According to one-shot HSE06 on r²SCAN+rVV10 orbitals and geometries, a free-standing (010) slab of polar orthorhombic (Pca21) HfO₂ with 6 cation layers (polar axis along c, 1 NH₃ adsorbed on each surface per 26 Å² cell) (remark: not checked against measurements; the bare film is only metastable) has an energy change from the bare film (per NH3 taken up, negative if favorable) of -1.433 eV.
According to r²SCAN on r²SCAN+rVV10 geometries, a free-standing (100) film of 6 cation layers cut from polar orthorhombic (Pca21) Hf0.5Zr0.5O2 (polar axis c, Hf and Zr in alternate planes, with 1 × (3 O replaced by 2 N) on each face per 26 Å² cell) (remark: not checked against measurements; the bare film is only metastable) has an energy change from the bare film (per 3 O replaced by 2 N, taking up NH3 and giving off H2O, negative if favorable) of 5.375 eV.
According to one-shot HSE06 on r²SCAN+rVV10 orbitals and geometries, a free-standing (011) slab of polar orthorhombic (Pca21) ZrO₂ with 6 cation layers (polarization along the c axis, (1×2) surface cell, 1 O²⁻ added to the positive side and 1 removed from the negative side per 76 Å²) (remark: not checked against measurements; the bare film is only metastable) has an energy change from the bare film (per pair of charges put on the faces, negative if favorable) of -1.845 eV and a change in ionisation energy from the bare film (from the bulk band edge, mean of both faces) of -0.25 eV.
At the PBEsol on r²SCAN+rVV10 geometries level, the 6-cation-layer free-standing (0001) slab of hexagonal wurtzite ZnO (P63mc) (4 each of Cl⁻ and H⁺ adsorbed on the positive and negative surfaces, respectively, per 2×2 cell of 36 Å²) (remark: not checked against measurements; includes the effect of the field from its faces' net charge; the bare film is only metastable) shows an energy change from the bare film (per pair of charges put on the faces, taking up HCl, negative if favorable) of -1.474 eV.
At the PBEsol on r²SCAN+rVV10 geometries level, the 6-cation-layer free-standing (0001) slab of hexagonal wurtzite AlN (P63mc) (2×2 supercell, 1 NH₂⁻ adsorbed on the positive surface and as many H⁺ on the negative surface per 33 Å² cell) (remark: not checked against measurements; unsure, as the film's gap is nearly or fully closed in r2SCAN+rVV10; without spin, though a triplet is lower in r2SCAN+rVV10; includes the effect of the field from its faces' net charge; the bare film is only metastable; it may have no barrier to the lower form; only metastable) shows an energy change from the bare film (per pair of charges put on the faces, taking up NH3, negative if favorable) of -5.036 eV.